First-principles data

With HSE06, we obtain for CuZnAs (space group P6₃mc, no. 186) (-4.5% biaxial strain in the (11-20) plane, other dimensions held) a theoretical Eg of 0.00 eV.
Calculations on Cd6HgS3Te4 (space group R3m) with PBEsol yield a volume of 30.0 Å3/atom.